Calculated properties

NaBGeO4 (space group I-4), (100) surface, 12.1 Å film / GGA-PBEsol / calculated band gap 2.15 eV
intermetallic MgHfZn(100) (space group P4/nmm), thickness t = 6.4 Å / HSEsol+SOC / calculated band gap 0.00 eV